Computed values

HSE06 hybrid DFT predicts that the strontium cobalt niobium oxide Sr₃CoNbO₇ in P1 has a calculated lowest direct bandgap of 1.86 eV.

HSE06 hybrid DFT predicts that the barium protactinium zinc phosphide BaPaZnP₃ in P2₁/m has a calculated lowest direct bandgap of 1.35 eV, a bandgap calculated with spin–orbit coupling (SOC) of 1.29 eV and a calculated direct band gap with SOC of 1.34 eV.

HSE06 hybrid DFT gives double perovskite TaDyBa₂O₆ in Fm3̄m (remark: 4f levels left out) a calculated lowest direct bandgap of 4.97 eV, a bandgap calculated with spin–orbit coupling (SOC) of 4.86 eV and a calculated direct band gap with SOC of 4.86 eV.

r2SCAN meta-GGA predicts that strontium gallate (SrGa₂O₄) in I4̄2d has a calculated lowest direct bandgap of 3.53 eV.

HSE06 hybrid DFT predicts that the radium palladium oxide RaPdO₂ in Cmcm has a calculated lowest direct bandgap of 2.50 eV, a bandgap calculated with spin–orbit coupling (SOC) of 2.36 eV and a calculated direct band gap with SOC of 2.50 eV.

HSE06 hybrid DFT gives the thallium scandium uranium sulfide Tl₃Sc₃US₈ in R3̄m a calculated lowest direct bandgap of 2.10 eV.

HSE06 hybrid DFT gives CeIBr₃ in C2/m a calculated lowest direct bandgap of 1.65 eV, a bandgap calculated with spin–orbit coupling (SOC) of 1.37 eV and a calculated direct band gap with SOC of 1.37 eV.

HSE06 hybrid DFT gives AgInO(SO4) in C2/c a calculated lowest direct bandgap of 3.55 eV and a bandgap calculated with spin–orbit coupling (SOC) of 3.37 eV.

HSE06 hybrid DFT predicts that the lanthanum copper sulfide LaCu₃S₃ in R3̄ has a calculated lowest direct bandgap of 2.36 eV and a bandgap calculated with spin–orbit coupling (SOC) of 1.99 eV.

r2SCAN meta-GGA gives the silver scandium selenide AgScSe₂ in P2₁2₁2₁ a calculated lowest direct bandgap of 1.08 eV.

r2SCAN meta-GGA gives the Sr-Ca-Sn compound SrCaSn in P4/nmm a calculated lowest direct bandgap of 0.80 eV and a bandgap calculated with spin–orbit coupling (SOC) of 0.34 eV.

HSE06 hybrid DFT predicts that the thallium silver osmium chloride TlAg₂OsCl₈ in P1̄ has a calculated lowest direct bandgap of 0.43 eV.